When a substitutional beryllium impurity at the boron site complexed with a substitutional beryllium impurity at the boron site in h-boron nitride in P63/mmc (q = +1, S = 3/2, approximately C1 symmetry, experimental lattice) is calculated with HSE06, the integrated spin density summed over all B sites is -0.11 electrons, the integrated spin density summed over all Be sites is 0.01 electrons and the integrated spin density summed over all N sites is 3.10 electrons.